DFT results

ZnCu$_2$GeTe$_4$ (I-42m), under uniaxial strain of +1.5% in the [001] direction by PBEsol → mean transverse strain -0.560 %
CdS (P63/mmc), +1% uniaxial strain along [11-20] by PBEsol → mean transverse strain -0.352 %
TaTiPb$_2$O$_6$ (P4/mmm), under uniaxial strain of +1.6% in the [110] direction by PBE → mean transverse strain -0.574 %
Ga$_4$Cu$_4$NiIr (P4mm), under uniaxial strain of -0.75% in the [001] direction by PBEsol → mean transverse strain 0.366 %
MgCaGe$_2$Si$_2$ (R3m), under uniaxial strain of -3% in the [1-100] direction by PBEsol → mean transverse strain 0.888 %
chalcopyrite MgSiP2 (I-42d), -1.6% uniaxial strain along [001] by PBEsol → mean transverse strain 0.589 %
ordered Sn$_{0.125}$Ge$_{0.625}$Si$_{0.25}$ (P3m1), under uniaxial strain of -1.5% in the [0001] direction by r²SCAN → mean transverse strain 0.231 %
Ga$_2$CaAs$_2$ (R-3m), under uniaxial strain of -2% in the [11-20] direction by PBE → mean transverse strain 0.456 %
Al$_2$Ga$_3$N$_2$As$_3$ (R3m), under uniaxial strain of -2.25% in the [0001] direction by PBE → mean transverse strain 0.608 %
RbCsFCl (P4mm), under uniaxial strain of +1.5% in the [110] direction by PBE → mean transverse strain -0.384 %
tetragonal tungstia (P4/ncc), under uniaxial strain of -1.5% in the [110] direction by PBEsol → mean transverse strain -0.282 %
TiHf$_4$C$_2$N$_3$ (R3m), under uniaxial strain of -0.75% in the [0001] direction by r²SCAN → mean transverse strain 0.160 %